Calculated properties

* monoclinic Pd2Ni2SiGe3 [Pm, No. 6], ε_biax = +2.4% in the (001) plane: PBEsol density of states within about 0.2 eV of the Fermi level 0.280 states/eV per atom, energy relative to the unstrained cell 9.085 meV/atom, mean in-plane stress, positive in tension 3.912 GPa